DFT results

Formula	Space group	Functional	Result
orthorhombic Sr₂C₃	Fdd2	r2SCAN shifted to the HSE06 gap	refractive index at long wavelengths 2.52; electronic permittivity 6.34; refractive index at 589 nm 3.04; birefringence at long wavelengths 0.636; birefringence at 589 nm 1.114; onset of direct absorption at 1 per μm 2.26 eV
KCdCrF6	P-31c	r2SCAN+U shifted to the HSE06 gap	refractive index at long wavelengths 1.45; electronic permittivity 2.10; refractive index at 589 nm 1.46; birefringence at long wavelengths 0.028; birefringence at 589 nm 0.030; Abbe number 69
monoclinic SrI₂·2H₂O	C2/c	r2SCAN shifted to the HSE06 gap	refractive index at long wavelengths 1.90; electronic permittivity 3.62; refractive index at 589 nm 1.95; birefringence at long wavelengths 0.038; birefringence at 589 nm 0.040; Abbe number 25
trigonal RbKNa₂O₂	P-3m1	r2SCAN shifted to the HSE06 gap	refractive index at long wavelengths 1.71; electronic permittivity 2.91; refractive index at 589 nm 1.76; birefringence at long wavelengths 0.118; birefringence at 589 nm 0.146; Abbe number 17
Cr2O2ClF	Pmm2	r2SCAN+U+rVV10 shifted to the HSE06 gap	refractive index at long wavelengths 1.99; electronic permittivity 3.96; refractive index at 589 nm 2.05; birefringence at long wavelengths 0.103; birefringence at 589 nm 0.113; Abbe number 24
monoclinic Ba₃Cu₂PuO₉	C2/m	r2SCAN shifted to the HSE06 gap	refractive index at long wavelengths 2.89; electronic permittivity 8.34; refractive index at 589 nm 3.65; birefringence at long wavelengths 0.292; birefringence at 589 nm 1.477; onset of direct absorption at 1 per μm 1.91 eV
monoclinic Cu₂HfTeSe₂	C2/m	r2SCAN shifted to the HSE06 gap	refractive index at long wavelengths 3.19; electronic permittivity 10.2; refractive index at 589 nm 3.58; birefringence at long wavelengths 0.412; birefringence at 589 nm 0.295; onset of direct absorption at 1 per μm 1.11 eV
monoclinic Rb₂Sc₂HfTe₆	C2/m	r2SCAN+rVV10 shifted to the HSE06 gap	refractive index at long wavelengths 2.77; electronic permittivity 7.65; refractive index at 589 nm 3.44; birefringence at long wavelengths 0.416; birefringence at 589 nm 0.956; onset of direct absorption at 1 per μm 1.83 eV
rhombohedral Na₂YInBr₆	R3	r2SCAN+rVV10 shifted to the HSE06 gap	refractive index at long wavelengths 1.89; electronic permittivity 3.56; refractive index at 589 nm 1.95; birefringence at long wavelengths 0.010; birefringence at 589 nm 0.009; Abbe number 18
TlBi2ScO6	R3	r2SCAN shifted to the HSE06 gap	refractive index at long wavelengths 2.32; electronic permittivity 5.39; refractive index at 589 nm 2.42; birefringence at long wavelengths 0.092; birefringence at 589 nm 0.119; Abbe number 17
monoclinic MgNbF₆	C2/m	r2SCAN shifted to the HSE06 gap	refractive index at long wavelengths 1.47; electronic permittivity 2.15; refractive index at 589 nm 1.49; birefringence at long wavelengths 0.011; birefringence at 589 nm 0.018; onset of direct absorption at 1 per μm 2.40 eV
Na2BaAg2Sb2	R-3m	r2SCAN+rVV10 shifted to the HSE06 gap	refractive index at long wavelengths 3.41; electronic permittivity 11.7; refractive index at 589 nm 4.19; birefringence at long wavelengths 0.829; birefringence at 589 nm 1.078; onset of direct absorption at 1 per μm 0.82 eV
PtSO4	P42/m	r2SCAN shifted to the HSE06 gap	refractive index at long wavelengths 1.87; electronic permittivity 3.51; refractive index at 589 nm 1.91; birefringence at long wavelengths 0.109; birefringence at 589 nm 0.127; Abbe number 32
PtI4	Pbca	r2SCAN+rVV10 shifted to the HSE06 gap	refractive index at long wavelengths 3.35; electronic permittivity 11.2; refractive index at 589 nm 4.69; birefringence at long wavelengths 0.144; birefringence at 589 nm 0.564; onset of direct absorption at 1 per μm 1.47 eV
monoclinic K₂TlInCl₄	P2/m	r2SCAN+rVV10 shifted to the HSE06 gap	refractive index at long wavelengths 1.84; electronic permittivity 3.39; refractive index at 589 nm 1.90; birefringence at long wavelengths 0.009; birefringence at 589 nm 0.008; Abbe number 20
monoclinic AuSbO₄	Cc	r2SCAN shifted to the HSE06 gap	refractive index at long wavelengths 2.52; electronic permittivity 6.37; refractive index at 589 nm 3.17; birefringence at long wavelengths 0.218; birefringence at 589 nm 0.640; onset of direct absorption at 1 per μm 2.09 eV
Rb3PbCl5	Pnma	r2SCAN shifted to the HSE06 gap + spin-orbit coupling	refractive index at long wavelengths 1.77; electronic permittivity 3.13; refractive index at 589 nm 1.81; birefringence at long wavelengths 0.031; birefringence at 589 nm 0.036; Abbe number 26
monoclinic Ca₂LaMoO₆	P2₁/c	r2SCAN+U shifted to the HSE06 gap	refractive index at long wavelengths 2.16; electronic permittivity 4.68; refractive index at 589 nm 2.04; birefringence at long wavelengths 0.090; birefringence at 589 nm 0.333; onset of direct absorption at 1 per μm 1.91 eV
orthorhombic Cs₂LiNd(BO₃)₂	Pbcm	r2SCAN shifted to the HSE06 gap	refractive index at long wavelengths 1.72; electronic permittivity 2.96; refractive index at 589 nm 1.74; birefringence at long wavelengths 0.017; birefringence at 589 nm 0.017; Abbe number 55
triclinic Li₆CuB₄O₁₀	P-1	r2SCAN shifted to the HSE06 gap	refractive index at long wavelengths 1.59; electronic permittivity 2.53; refractive index at 589 nm 1.60; birefringence at long wavelengths 0.139; birefringence at 589 nm 0.149; Abbe number 58
rhombohedral Pb₄Y₃BiO₁₄	R-3m	r2SCAN shifted to the HSE06 gap	refractive index at long wavelengths 2.23; electronic permittivity 4.95; refractive index at 589 nm 2.33; birefringence at long wavelengths 0.009; birefringence at 589 nm 0.006; onset of direct absorption at 1 per μm 3.38 eV
rhombohedral Li₂TlMnBr₆	R-3	r2SCAN+U+rVV10 shifted to the HSE06 gap	refractive index at long wavelengths 2.12; electronic permittivity 4.51; refractive index at 589 nm 1.70; birefringence at long wavelengths 0.100; birefringence at 589 nm 0.525; onset of direct absorption at 1 per μm 1.56 eV
triclinic NiMn₂SnO₆	P1	r2SCAN+U shifted to the HSE06 gap	refractive index at long wavelengths 2.37; electronic permittivity 5.60; refractive index at 589 nm 2.64; birefringence at long wavelengths 0.207; birefringence at 589 nm 0.611; onset of direct absorption at 1 per μm 1.82 eV
trigonal BaPtUO₆	P-31c	r2SCAN shifted to the HSE06 gap	refractive index at long wavelengths 2.09; electronic permittivity 4.35; refractive index at 589 nm 2.16; birefringence at long wavelengths 0.178; birefringence at 589 nm 0.208; Abbe number 21